DFT (r2SCAN) predicts that tetragonal Co4 Mn2 Sb3 Ti1 [P42/nmc, no. 137] has a shear modulus μ of 76 GPa and an E of 195 GPa.
PBE0 predicts that orthorhombic F1 Ni2 O11 Re3 Ru1 [Amm2, no. 38] has a calculated band gap of 0.65 eV.
DFT (r2SCAN) gives the (112) surface of tetragonal Cd7 Mg8 P32 Pt1 Sn16 [P-4, no. 81] (remark: may be polar) a surface energy per unit area of 0.82 J m-2.
r2SCAN+rVV10 gives monoclinic Cl6 Ge2 H4 N1 Tl1 [Pc, no. 7] a ΔH_f of -0.90 eV per atom.